{"formula": "m-hafnium oxide", "case": "titanium substituting for hafnium paired with yttrium substituting for hafnium, charge 0, spin 1/2, about C1 symmetry, nucleus: O with 3 Hf at 2.05 to 2.13 Å, 2.72 Å from the atom with the most spin", "xc": "PBEsol on HSE06 geometries", "remark": "a lower, rearranged state exists", "isotropic part of the ¹⁷O hyperfine tensor [MHz]": -2.53, "electron–nuclear dipolar coupling constant T for ¹⁷O (A∥ = A_iso + 2T) [MHz]": -6.22, "¹⁷O quadrupolar coupling constant C_Q [MHz]": 0.64, "net spin within the atom's Voronoi cell [electrons]": 0.038}
{"formula": "alpha-quartz GeO2", "sg": "P3121", "case": "Hf on Ge's site next to N on O's site, charge +1, spin 1, about C1 symmetry, nucleus: O with 2 Ge at 1.73 to 1.74 Å, 2.7 Å from the atom with the most spin", "xc": "PBEsol on HSE06 geometries", "isotropic part of the ¹⁷O hyperfine tensor [MHz]": -9.09, "electron–nuclear dipolar coupling constant T for ¹⁷O (A∥ = A_iso + 2T) [MHz]": -2.58, "¹⁷O quadrupolar coupling constant C_Q [MHz]": -7.27, "net spin within the atom's Voronoi cell [electrons]": 0.036}
{"formula": "HfZrO4", "sg": "Pc", "case": "N on O's site next to Si on Hf's site, polar orthorhombic phase, Hf and Zr in alternate (001) planes, charge 0, spin 1/2, on the O site with 2 Hf and 1 Zr at a mean 2.11 Å, about C1 symmetry, nucleus: O with 1 Si at 1.98 Å, 2 Zr at 2.15 to 2.31 Å and 1 Hf at 2.18 Å, 2.64 Å from the atom with the most spin", "xc": "DD-PBE0 on HSE06 geometries", "remark": "this charge is never the stable one", "isotropic part of the ¹⁷O hyperfine tensor [MHz]": -8.63, "electron–nuclear dipolar coupling constant T for ¹⁷O (A∥ = A_iso + 2T) [MHz]": -4.12, "¹⁷O quadrupolar coupling constant C_Q [MHz]": -1.76, "net spin within the atom's Voronoi cell [electrons]": 0.023}
{"formula": "cubic indium oxide", "case": "technetium substituting for indium, charge +1, spin 3/2, on the In site with 6 O at a mean 2.18 Å, about S6 symmetry, nucleus: O with 4 In at 2.12 to 2.23 Å, 4.08 Å from the atom with the most spin, mean of 6 alike", "xc": "HSE06 hybrid DFT", "isotropic part of the ¹⁷O hyperfine tensor [MHz]": -1.85, "electron–nuclear dipolar coupling constant T for ¹⁷O (A∥ = A_iso + 2T) [MHz]": -0.32, "¹⁷O quadrupolar coupling constant C_Q [MHz]": -1.27, "EFG asymmetry (V_xx − V_yy)/V_zz": 0.89, "net spin within the atom's Voronoi cell [electrons]": 0.009, "integrated s spin density inside the atomic PAW sphere [electrons]": 0.001}
{"formula": "α-Al2O3", "sg": "R-3c", "case": "Ta on Al's site, charge -3, spin 1/2, about C1 symmetry, nucleus: O with 3 Al at 1.75 to 1.89 Å and 1 Ta at 2.10 Å, 2.1 Å from the atom with the most spin", "xc": "HSE06 hybrid DFT", "remark": "this charge is never the stable one", "isotropic part of the ¹⁷O hyperfine tensor [MHz]": -1.05, "electron–nuclear dipolar coupling constant T for ¹⁷O (A∥ = A_iso + 2T) [MHz]": -7.54, "¹⁷O quadrupolar coupling constant C_Q [MHz]": 2.61, "EFG asymmetry (V_xx − V_yy)/V_zz": 0.30, "net spin within the atom's Voronoi cell [electrons]": 0.065, "spin-up minus spin-down p occupation in the atom's PAW sphere [electrons]": 0.026}
{"formula": "magnesium oxide (MgO)", "case": "gallium substituting for magnesium paired with the magnesium vacancy, charge 0, spin 1/2, about Cs symmetry, nucleus: O with 5 Mg at 2.00 to 2.05 Å, 3.05 Å from the atom with the most spin", "xc": "PBEsol on HSE06 geometries", "remark": "HSE06, which gave the structure, may spread the hole too far", "isotropic part of the ¹⁷O hyperfine tensor [MHz]": -2.43, "electron–nuclear dipolar coupling constant T for ¹⁷O (A∥ = A_iso + 2T) [MHz]": -10.0, "¹⁷O quadrupolar coupling constant C_Q [MHz]": 0.99, "net spin within the atom's Voronoi cell [electrons]": 0.066}
{"formula": "baddeleyite (zirconia)", "case": "magnesium substituting for zirconium paired with tantalum substituting for zirconium, charge 0, spin 1/2, about C1 symmetry, nucleus: O with 3 Zr at 2.03 to 2.18 Å, 2.92 Å from the atom with the most spin", "xc": "r²SCAN on HSE06 geometries", "remark": "this charge is never the stable one; in a test radical the isotropic part was over 25% off the all-electron value", "isotropic part of the ¹⁷O hyperfine tensor [MHz]": -5.49, "electron–nuclear dipolar coupling constant T for ¹⁷O (A∥ = A_iso + 2T) [MHz]": -5.65}
{"formula": "hexagonal lanthanum oxide", "case": "chromium substituting for lanthanum, charge -2, spin 5/2, about C1 symmetry, nucleus: O with 4 La at 2.33 to 2.65 Å, 2.89 Å from the atom with the most spin", "xc": "HSE06 hybrid DFT", "remark": "this charge is never the stable one; the ground state is unsure", "isotropic part of the ¹⁷O hyperfine tensor [MHz]": -4.41, "electron–nuclear dipolar coupling constant T for ¹⁷O (A∥ = A_iso + 2T) [MHz]": -1.13, "¹⁷O quadrupolar coupling constant C_Q [MHz]": -1.71, "EFG asymmetry (V_xx − V_yy)/V_zz": 0.08, "net spin within the atom's Voronoi cell [electrons]": 0.062, "integrated s spin density inside the atomic PAW sphere [electrons]": 0.003}
{"formula": "quartz (silica)", "sg": "P3221", "case": "technetium substituting for silicon, charge +1, spin 1, about C2 symmetry, nucleus: O with 2 Si at 1.60 to 1.62 Å, 4.1 Å from the atom with the most spin, mean of 2 alike", "xc": "r²SCAN on HSE06 geometries", "remark": "in a test radical the isotropic part was over 25% off the all-electron value", "isotropic part of the ¹⁷O hyperfine tensor [MHz]": -1.04, "electron–nuclear dipolar coupling constant T for ¹⁷O (A∥ = A_iso + 2T) [MHz]": -0.35}
{"formula": "β-gallium oxide", "sg": "C2/m", "case": "silver substituting for gallium, charge 0, spin 1, on the Ga site with 6 O at a mean 2.00 Å, about Cs symmetry, nucleus: O with 3 Ga at 1.86 to 2.05 Å and 1 Ag at 2.18 Å, 2.18 Å from the atom with the most spin, mean of 2 alike", "xc": "PBEsol on HSE06 geometries", "isotropic part of the ¹⁷O hyperfine tensor [MHz]": -24.4, "electron–nuclear dipolar coupling constant T for ¹⁷O (A∥ = A_iso + 2T) [MHz]": -13.0, "¹⁷O quadrupolar coupling constant C_Q [MHz]": -2.15, "net spin within the atom's Voronoi cell [electrons]": 0.158}